Relaxed structures from a DFT study of a 4-layer stack of MoSi2N4 in AbBcBbA CaAbAaC AbBcBbA BcCaCcB stacking; sites lettered from the bottom, anions in capitals

They can include metastable forms, forms that only their symmetry keeps from distorting, and reference structures, such as a clean host or a free molecule. Many lattices were held, and may come from another functional.

A free-standing sheet (4 Mo, 16 N and 8 Si atoms), relaxed in r2SCAN+rVV10:
28
Lattice="2.5036 -1.4454 0 2.5036 1.4454 0 0 0 52" pbc="T T F"
N 0 0 7.62
Si 1.669 0 8.115
N 1.669 0 9.849
Mo 3.338 0 11.096
N 1.669 0 12.342
Si 1.669 0 14.076
N 0 0 14.569
N 3.338 0 17.56
Si 0 0 18.053
N 0 0 19.787
Mo 1.669 0 21.033
N 0 0 22.279
Si 0 0 24.013
N 3.338 0 24.506
N 0 0 27.493
Si 1.669 0 27.987
N 1.669 0 29.72
Mo 3.338 0 30.967
N 1.669 0 32.213
Si 1.669 0 33.947
N 0 0 34.439
N 1.669 0 37.431
Si 3.338 0 37.924
N 3.338 0 39.658
Mo 0 0 40.904
N 3.338 0 42.151
Si 3.338 0 43.885
N 1.669 0 44.38

A free-standing sheet (4 Mo, 16 N and 8 Si atoms), relaxed in rev-vdW-DF2:
28
Lattice="2.5144 -1.4517 0 2.5144 1.4517 0 0 0 52" pbc="T T F"
N 0 0 7.546
Si 1.676 0 8.048
N 1.676 0 9.793
Mo 3.353 0 11.039
N 1.676 0 12.285
Si 1.676 0 14.029
N 0 0 14.531
N 3.353 0 17.523
Si 0 0 18.023
N 0 0 19.768
Mo 1.676 0 21.014
N 0 0 22.259
Si 0 0 24.004
N 3.353 0 24.504
N 0 0 27.494
Si 1.676 0 27.996
N 1.676 0 29.74
Mo 3.353 0 30.986
N 1.676 0 32.232
Si 1.676 0 33.977
N 0 0 34.477
N 1.676 0 37.47
Si 3.353 0 37.971
N 3.353 0 39.716
Mo 0 0 40.962
N 3.353 0 42.207
Si 3.353 0 43.952
N 1.676 0 44.454

A free-standing sheet (4 Mo, 16 N and 8 Si atoms), relaxed in optB86b-vdW:
28
Lattice="2.5139 -1.4514 0 2.5139 1.4514 0 0 0 52" pbc="T T F"
N 0 0 7.543
Si 1.676 0 8.048
N 1.676 0 9.793
Mo 3.352 0 11.039
N 1.676 0 12.285
Si 1.676 0 14.03
N 0 0 14.534
N 3.352 0 17.519
Si 0 0 18.022
N 0 0 19.768
Mo 1.676 0 21.014
N 0 0 22.259
Si 0 0 24.005
N 3.352 0 24.508
N 0 0 27.491
Si 1.676 0 27.995
N 1.676 0 29.74
Mo 3.352 0 30.986
N 1.676 0 32.232
Si 1.676 0 33.977
N 0 0 34.48
N 1.676 0 37.466
Si 3.352 0 37.97
N 3.352 0 39.715
Mo 0 0 40.961
N 3.352 0 42.207
Si 3.352 0 43.953
N 1.676 0 44.457

A free-standing sheet (4 Mo, 16 N and 8 Si atoms), relaxed in LDA:
28
Lattice="2.4929 -1.4392 0 2.4929 1.4392 0 0 0 52" pbc="T T F"
N 0 0 7.675
Si 1.662 0 8.17
N 1.662 0 9.903
Mo 3.324 0 11.133
N 1.662 0 12.364
Si 1.662 0 14.097
N 0 0 14.591
N 3.324 0 17.588
Si 0 0 18.082
N 0 0 19.814
Mo 1.662 0 21.045
N 0 0 22.276
Si 0 0 24.008
N 3.324 0 24.502
N 0 0 27.497
Si 1.662 0 27.991
N 1.662 0 29.724
Mo 3.324 0 30.955
N 1.662 0 32.186
Si 1.662 0 33.918
N 0 0 34.411
N 1.662 0 37.409
Si 3.324 0 37.904
N 3.324 0 39.636
Mo 0 0 40.867
N 3.324 0 42.098
Si 3.324 0 43.83
N 1.662 0 44.326
